monoclinic C2HgN2S2 (P21/c) by HSE06+D3(BJ) → theoretical band gap 3.62 eV
rhombohedral Cd2InO8Sc3 (R-3m), -1.2% isotropic strain within the (0001) plane by r2SCAN+D3(BJ) → theoretical band gap 3.08 eV
Ba4SrAu2S7O (Cm), +3% biaxial strain in the (100) plane, other dimensions held by r²SCAN → theoretical band gap 0.54 eV
orthorhombic Ca5Se4Te (Immm), at 1.5 GPa by rev-vdW-DF2 → theoretical band gap 1.60 eV
orthorhombic VW (Amm2), at the lattice parameters of TiW by HSE06 → theoretical band gap 0.00 eV
triclinic C2N2Se2Sn (P-1), at the lattice parameters of SnC2N2S2 by HISS → theoretical band gap 3.02 eV
trigonal AgC2N3 (P3121), +3% uniaxial strain along [1-100] by PBEsol+D3 → theoretical band gap 3.30 eV
Fr6Se2IBr (P-6m2), -1% biaxial strain in the (0001) plane by DD-r2SCANH → theoretical band gap 3.35 eV